At the HSE06 level, the (11-20) surface plane of Co-Ni-Cu compound Co4NiCu in P3m1, #156 (slab thickness = 4.9 Å) (remark: doubtful: the run may have ended in a false, metastable or unconverged electronic or spin state) shows an electronic DOS in a window of about ±0.2 eV centered on the Fermi energy of 0.198 states/eV per atom, a DOS spin polarization near EF of 10.44 % and a highest spin moment of any atom of 2.177 μB.
At the LDA level, a neutral bromine antisite on the silver site (4-fold site) in CsAgBr2Cl in I4/mmm, #139 (30-atom supercell) shows a highest spin moment of any atom of 0.002 μB.
According to r²SCAN, ordered Cs0.5Rb0.5Hg in P-1, #2 has an electronic DOS in a window of about ±0.4 eV centered on the Fermi energy of 0.646 states/eV per atom and a mixing energy relative to CsHg and RbHg in the P-1 structure of 3.045 meV per atom.
At the MS0 level, a neutral Fe-on-Se antisite in Rb2FeSe2O6 in R-3m (44-atom cell, from the pure elements) (remark: doubtful: it includes the strain energy of another functional's geometry) shows a formation enthalpy of -1.49 eV.
At the PBEsol level, a (001) film of SrCo4Ge6 (about 8 Å thick (on the ordered crystal's own axes), with Pb for the outermost Ge) shows a mean nearest-neighbor separation of 2.438 Å, an out-of-plane distance between the outermost atoms of 8.797 Å and a nearest-neighbor distance between a substituted site and the rest of the film of 2.732 Å.
According to HSE06, the Ca-Mg-Rh compound CaMg8Rh4 in I4/mmm, #139 has a Hill-averaged shear modulus GH of 33.50 GPa, an E_Hill of 87.72 GPa, a C11 of 149.5 GPa, a C12 of 40.32 GPa, a C13 of 36.01 GPa and a C33 of 166.1 GPa.
According to r²SCAN, a neutral tin-site vacancy in Hf-Zr-Sn compound HfZrSn in Pnma, #62 (24-atom supercell) has an average displacement of first-nearest-neighbor atoms away from the defect site of -0.044 Å and a greatest distance moved by any host atom of 0.176 Å.
According to SevenNet-l3i5 (machine-learned potential), ordered Ba0.5Sr0.5TiO3 in Fm-3m, #225 (remark: doubtful: the cell and its end members may not have kept one structure) has a mixing energy relative to SrTiO3 and BaTiO3 in the Pm-3m structure of 6.663 meV per atom.